{"formula": "Y2Cr2O7", "sg": "I41/a, no. 88", "xc": "r²SCAN+U", "rms displacement of Y along c at 298 K [Å]": 0.095, "u_rms,⊥c(Y, 298 K) [Å]": 0.097, "rms displacement of Cr along c at 298 K [Å]": 0.065, "u_rms,⊥c(Cr, 298 K) [Å]": 0.065, "rms displacement of O along c at 298 K [Å]": 0.074, "u_rms,⊥c(O, 298 K) [Å]": 0.076}